Computed values

compound  space group  system  functional  remark  formation energy [eV]
SrPdRuGe2  #119  neutral Ru vacancy defect, 25 atoms per supercell, pure elements as reference  r2SCAN  -  1.1
InGa7Sb8  #25  neutral Ga on the Sb site (site 2 of 6), 32 atoms per supercell, pure elements as reference  HSE06  doubtful: it includes the strain energy of another functional's geometry  1.6
Nb6WIr  Amm2  neutral H interstitial, 32-atom cell, from the pure elements  PBEsol  -  -0.2
InGaAsSb  Cm  neutral In-on-Sb antisite (next to 2 Ga and 2 In), 36-atom cell, from the pure elements  r2SCAN  -  1.3
FeCoNi2  #164  neutral Fe on the Co site, 36 atoms per supercell, pure elements as reference  MACE-MPA-0 (machine-learned potential)  -  -0.2
Ba2Pt5Ga4  #69  neutral Pt vacancy defect (site 1 of 3), 33 atoms per supercell, pure elements as reference  PBEsol  -  2.0
Ca2Zn4In3Ga  #115  neutral Ga on the In site (5-fold site), 30 atoms per supercell, pure elements as reference  r2SCAN  -  -0.2
InGa2AlP4  #25  neutral Ga on the Al site, 32 atoms per supercell, pure elements as reference  MACE-MPA-0 (machine-learned potential)  -  0.4
LaZnAl  #12  neutral C interstitial, 24 atoms per supercell, pure elements as reference  PBEsol  -  1.0
In2Ga3N5  #119  neutral native Ga interstitial, 50 atoms per supercell, pure elements as reference  PBEsol  -  5.3
Y6RuSb2  #189  neutral Y vacancy defect (11-fold site), 27 atoms per supercell, pure elements as reference  vdW-DF  doubtful: it includes the strain energy of another functional's geometry  1.4
TiFeCoGa  #216  neutral Co vacancy defect, 32 atoms per supercell, pure elements as reference  MS-PBEl  doubtful: it includes the strain energy of another functional's geometry  2.5